Calculated properties

Q: What does r²SCAN give for ZrTi₂VC₄ [C2/m] (-1.2% biaxial strain in the (001) plane)?
A: The cell parameter a is 10.16 Å, the b-axis lattice constant is 3.071 Å, the length of lattice vector c is 5.419 Å, the mass density is 5.702 g/cm3, the ⟨d_NN⟩ is 2.140 Å and the d_min(C–first shell) is 2.120 Å.

Task: estimate the r²SCAN result for Hf₅ZrMnZn₅ [Imm2].
Answer: cell parameter a 4.624 Å, b-axis lattice constant 13.82 Å, length of lattice vector c 6.544 Å, mass density 10.85 g/cm3 and ⟨d_NN⟩ 2.783 Å